{"compound": "LaYO3", "space_group": "C2/m, no. 12", "method": "PET-MAD-S 1.6 (machine-learned potential)", "bulk modulus [GPa]": 121}
{"compound": "La7Ac", "space_group": "Fm-3m", "method": "DFT-PBEsol", "bulk modulus [GPa]": 28}
{"compound": "SrPdIn2Ga2", "space_group": "Cmc21, no. 36", "method": "DFT-HSE06", "bulk modulus [GPa]": 55}
{"compound": "Re4FeSi3", "space_group": "I4/mcm, no. 140", "method": "MACE-MPA-0 (machine-learned potential)", "bulk modulus [GPa]": 331}
{"compound": "AgPtCuAl5", "space_group": "Cmcm, no. 63", "method": "EAM (force field)", "bulk modulus [GPa]": 102}
{"compound": "Sc3Zr3MnBi2", "space_group": "P-62m", "method": "MACE-MPA-0 (machine-learned potential)", "bulk modulus [GPa]": 63}
{"compound": "Al6As5Se", "space_group": "C2/m, no. 12", "method": "MACE-MPA-0 (machine-learned potential)", "bulk modulus [GPa]": 80}
{"compound": "Fe6Pt3PdNi2", "space_group": "P4/mmm, no. 123", "method": "DFT-r2SCAN", "bulk modulus [GPa]": 199}
{"compound": "VCr3Ru4", "space_group": "Im-3m, no. 229", "method": "DFT-PBEsol", "bulk modulus [GPa]": 261}
{"compound": "NiAu4Ag", "space_group": "P4/mmm, no. 123", "method": "MACE-MPA-0 (machine-learned potential)", "bulk modulus [GPa]": 125}
{"compound": "LaRhGe", "space_group": "I41md, no. 109", "method": "PET-OMAD-S (machine-learned potential)", "remark": "doubtful: it relaxed to a cell whose proportions differ from the given one's by over 8%", "bulk modulus [GPa]": 94}
{"compound": "Hg2Zn2STe3", "space_group": "Cm, no. 8", "method": "SevenNet-l3i5 (machine-learned potential)", "bulk modulus [GPa]": 39}